Computed values

DFT (PBE) run on Li2ZrMoO6 (space group R3, rhombohedral) finished: cell parameter a = 5.222 Å, unit-cell parameter c = 14.03 Å, volumetric mass density = 4.466 g/cm³, mean nearest-neighbor separation = 1.948 Å, mean interatomic distance between lithium and its 3 nearest neighbouring atoms = 2.084 Å